First-principles data

A V_{Si}-H_{i} pair in disilicon dinitride oxide (space group Cmc21) (-2 charge state, S = 1/2, symmetry close to C1) was studied in HSE06, where its N↑ − N↓ summed over all H atoms equals 0.00 electrons, its N↑ − N↓ summed over all N atoms equals 0.96 electrons, its N↑ − N↓ summed over all O atoms equals 0.01 electrons and its N↑ − N↓ summed over all Si atoms equals 0.03 electrons.

the gas-phase reaction WCp2H2 + H2O → WCp2H(OH) + H2 was studied in CCSD(T)//PBE0-D3(BJ) (remark: not checked against measurements), where its reaction enthalpy change, ΔH_rxn (298 K) equals 30.2 kJ mol⁻¹.

An O atom (bonded to 3 Ga; 3.17 Å from the defect) at an O vacancy holding one H (charge -1; as H on metal; the missing O was bonded to 3 Ga; nearest metals Ga at 1.7 Å, Ga at 1.9 Å, Ga at 2.3 Å, Ga at 3.4 Å and Ga at 3.6 Å) in Ga2O3 with an amorphous structure was studied in r²SCAN (remark: not checked against measurements; a learned potential made the glass; metals trap two of the electrons, and in HSE06 such forms are almost never as stable as charge +1; without the cell's charged background, about 0.2 eV higher per unit of positive charge; with the core hole its sign may differ), where its O 1s XPS binding energy shift (initial-state approximation) referenced to the mean of all O sites in the defect-free film equals -0.55 eV and its initial-state O 1s core-level binding energy shift relative to the same atom in the defect-free structure equals -0.02 eV.

Re on Si's site in diamond cubic Si (space group Fd-3m) (charge +1, spin 1, about Td symmetry, nucleus: Si with 4 Si at 2.35 to 2.36 Å, 4.54 Å from the atom with the most spin, mean of 12 alike) was studied in r2SCAN on HSE06 geometries, where its N↑ − N↓ in the atom's Voronoi cell equals 0.002 electrons.

an interstitial H2 molecule in a-InGaZnO of composition In:Ga:Zn = 4:1:1 (relative to H2 in the gas phase, Fermi level at the CBM, averaged over positions next to voids) was studied in HSE06 (relaxed in HSE06) (remark: a learned potential made the glass; not checked against measurements), where its formation energy of intact H2 in charge state 0 equals 0.26 eV.

Within r²SCAN, C segregated at the Σ7 (21-30)[0001] symmetric tilt grain boundary in hcp Ru (solute concentration at the boundary of 1 atom/0.61 nm²) (remark: only its sign was checked against measurements; the host has moments that may be an artifact) is found to have a Rice-Wang change in cleavage work per impurity atom (negative when embrittling), impurity left in place on cleavage of 0.00 eV and a Δ(2γ_int), solute left at its as-cleaved site of 0.00 J/m².

gaseous Mo(acac)2⁻ (quartet, rearranged, anion of: bis(acetylacetonato)molybdenum) was studied in ωB97M-V//ωB97X-D3(BJ) (remark: the doublet is spin-contaminated, so the true gap may differ much; a ground state's spin is unsure), where its ΔE_elec (doublet − quartet) equals 0.11 eV.

the reaction CH3OH* → CH2OH* + H* on Ni-terminated δ-Ni2Si(100) (axes b < a < c) was studied in rev-vdW-DF2 (remark: this method missed its lab check), where its intrinsic activation energy of the surface step, from the adsorbed reactant equals 0.92 eV and its saddle-point energy with respect to the gaseous reactant equals 0.09 eV.

Within HISS, epitaxial In0.5Ga0.5As/InP(001) stack with In0.5Ga0.5As strained to the in-plane lattice constant of InP (the stack's interface 1) (remark: the alloy is an ordered stand-in; not checked against measurements) is found to have a conduction band offset (CBM of InP less that of In0.5Ga0.5As) of 0.37 eV.

An N atom (bonded to 2 C and Si, and to Mo of the surface; one of 2 alike) of intact adsorbed SiMe2(NMe2)2 on Mo(110), with half a layer of O in threefold hollows (2×1) (coverage 0.89 per nm²) was studied in r2SCAN+rVV10, where its nitrogen–carbon bond length equals 1.48 Å, its nitrogen–silicon bond length equals 1.92 Å, its N–Mo(surf) bond length equals 2.40 Å and its height along the surface normal, measured from the adsorbate-free slab's topmost heavy atom equals 1.4 Å.

A P_{Ge}-V_{Si} pair in zinc-blende Si0.5Ge0.5 (an ordered alloy, charge 0, spin 1/2, about Cs symmetry, nucleus: Si with 4 Ge at 2.39 to 2.41 Å, 2.4 Å from the atom with the most spin, mean of 2 alike) was studied in PBEsol on HSE06 geometries (remark: the isotropic part lacks core polarization), where its isotropic ²⁹Si hyperfine parameter A_iso equals -9.44 MHz and its ²⁹Si anisotropic HFCC A_aniso (A∥ = A_iso + 2A_aniso) equals -3.62 MHz.

An O atom (bonded to 1 In and 2 Ga; 2.45 Å from the defect) at an O vacancy holding one H (charge +1; as H on metal; the missing O was bonded to 2 In and 1 Ga; nearest metals Ga at 1.8 Å, In at 2.1 Å, In at 2.2 Å, Ga at 3.1 Å and Ga at 3.2 Å) in amorphous multicomponent oxide with In, Ga and Zn cations in a mole ratio of 1:3:2 was studied in r²SCAN (remark: not checked against measurements; a learned potential made the glass; without the cell's charged background, about 0.2 eV higher per unit of positive charge; with the core hole its sign may differ), where its O 1s XPS binding energy shift (initial-state approximation) referenced to the mean of all O sites in the defect-free film equals 0.55 eV and its initial-state O 1s core-level binding energy shift relative to the same atom in the defect-free structure equals 0.50 eV.

the gas-phase dissociation In(OMe)2 → In(OMe) + OCH3 was studied in ωB97M-V//ωB97X-D3(BJ) (remark: not checked against measurements), where its BDE at 0 K equals 1.06 eV.

the Ru(0001)/P21/c-ZrO2(001)/Ru(0001) heterostructure in short circuit (8 cation planes thick, clamped to the polar phase's lattice, twofold axis a along the polar phase's long axis, hcp Ru strained to fit the film, abrupt single-domain model) was studied in TASK on r2SCAN+rVV10 geometries (remark: the same calculation in HSE06 missed its lab check; the electrode is strained by up to 5.5%), where its mean electron SBH of the two contacts equals 1.46 eV and its hole barrier height averaged over both interfaces equals 3.50 eV.

the formation of NH2* and HF* from NH3* and F* on the Si-terminated (011) facet of IrSi (unit cell with b < a < c) was studied in harmonic transition-state theory on RPBE//rev-vdW-DF2 (remark: no saddle was found on the path), where its log10 of the site-normalized forward rate constant in s⁻¹ at unit coverages, 200 °C equals -3.8, its log10 of the site-normalized forward rate constant in s⁻¹ at unit coverages, 300 °C equals -0.9 and its log10 of the site-normalized forward rate constant in s⁻¹ at unit coverages, 400 °C equals 1.1.

Ge on Al's site next to O on N's site in wurtzite AlN (space group P63mc) (in its lowest form at each charge) was studied in r²SCAN (remark: the pair may not be bound; not checked against measurements), where its relaxation volume of the defect with charge +2, electron chemical potential at the VBM equals 1.3 Å^3, its relaxation volume in charge state +2 with the Fermi level at the conduction band minimum equals 14.8 Å^3, its linear strain dependence of the formation energy under in-plane biaxial tension on (001), defect charge +2, Fermi level pinned at the valence band edge equals 181 meV/% and its strain coefficient of the formation energy for uniaxial stress along [100], tension positive, charge state q = +2, E_F = VBM equals 65 meV/%.